DFT results

We ran DFT-PBEsol on NbMoN<sub>2</sub> (Pmm2) and found that its density of states N(E) averaged over approximately E<sub>F</sub> ± 0.2 eV is 0.390 states/eV per atom.
We ran MACE-MPA-0 (machine-learned potential) on gamma′-Fe<sub>3</sub>PdN ((001) plane strained biaxially by +2.4%) and found that its mean atomic volume is 12 Å^3/atom.
We ran DFT-PBEsol on PbLa<sub>2</sub>ZrO<sub>6</sub> (I-42m) (remark: doubtful) and found that its average electron effective mass is 1.99 m₀.
We ran DFT-PBEsol on W<sub>5</sub>GeSi<sub>2</sub> (Ima2) ((100) plane strained biaxially by +1.2%) and found that its longest center-to-vertex distance in the W coordination polyhedron is 3.299 Å and its relative change in the (100) interplanar spacing is -0.924 %.